DFT results

SCAN run on CSi5Sn2 (P-42m, No. 111) finished: volume per atom = 20.1 Å^3/atom
r2SCAN run on Pb4SSe3 (I4/mmm) (remark: doubtful: the cells may differ in a second way, such as a distortion that only some of them made, so their differences needn't come from the stated change) finished: volume per atom = 28.6 Å^3/atom
optB88-vdW run on SnS (Imm2), -1.2% biaxial strain in the (010) plane finished: calculated band gap = 0.00 eV [experimental value: unstrained SnS (orthorhombic distorted rocksalt): band gap = 1.1 eV]
PBE run on NbPtYZn (Pm, No. 6), -0.5% (001) biaxial strain finished: volume per atom = 19.5 Å^3/atom